Calculated properties

neutral hydrolysis of the Si–O bond in the Ga silicate model cluster SiF3-OGa(OH)2(H2O) in water, in neat water with 3 additional explicit waters, associative route by PBE0-D3(BJ)/SMD//B3LYP-D4 (remark: this method missed its lab check; includes the metal's uptake of water; the metal may hold too few waters; forms with a further bridge, which can be much lower, were left out) -> ΔG of the product complex vs. separated reactants (25 °C) 2.0 kJ/mol
Ge-O bond breaking by H3PO4(aq) in GeO2 modeled as a Ge(OH)3-OGe(OH)3 cluster, 2 added explicit waters, c(etchant) = 1 mol/L, along the associative path by LC-ωPBE-D3(BJ)/SMD//B3LYP-D4 (remark: this method missed its lab check) -> ΔG of the product complex vs. separated reactants (25 °C) 7.6 kJ/mol
the aqueous cleavage of the Al-N bond of Al(OH)2(H2O)-NHAl(OH)2(H2O) (a cluster model of AlN) by acid hydrolysis with H3O⁺, 3 further explicit waters, etchant at 1 mol/L, hydrolysis by DLPNO-CCSD(T)/CBS//B3LYP-D4 plus ωB97M-V/SMD solvation (remark: this method missed its lab check; includes the metal's uptake of water; the metal may hold too few waters; forms with a further bridge, which can be much lower, were left out) -> ΔG of the product complex vs. separated reactants (25 °C) -88.1 kJ/mol
the aqueous cleavage of the Ge-Si bond of Ge(SiH3)(OH)2-SiH3 (a cluster model of SiGe) by OH⁻, 4 further explicit waters, etchant at 1 mol/L, associative path by PBE0-D3(BJ)/SMD//B3LYP-D4 (remark: this method missed its lab check) -> ΔG of the product complex vs. separated reactants (25 °C) -4.7 kJ/mol